formula; space group; theory; absolute c-axis piezoelectric strain coefficient d33 [pC/N]
Ca3Ga3TaSi2O14 (CTGS); P321; r²SCAN, for one domain at 0 K; 0.0
NaLi4I5; Cmc21; r²SCAN+rVV10, for one domain at 0 K; 41.0
BaCl2; P-62m; r²SCAN+rVV10, for one domain at 0 K; 0.0
ZnCl2 (zinc chloride); P3121; r²SCAN+rVV10, for one domain at 0 K; 0.0
La3O2NSe; R3m; r²SCAN, for one domain at 0 K; 1.5
trigonal lithium niobate; -; r²SCAN, for one domain at 0 K; 7.3
K2O2; P-62m; r²SCAN, for one domain at 0 K; 0.0
CsClO3 (cesium chlorate); R3m; r²SCAN, for one domain at 0 K; 4.4